DFT results

We ran PBEsol on neutral antisite zinc on the germanium sublattice (site 1 of 2) in Ge<sub>2</sub>MgO<sub>6</sub>Zn (R3, rhombohedral) (40-atom cell, from the pure elements) and found that its formation energy is 4.49 eV.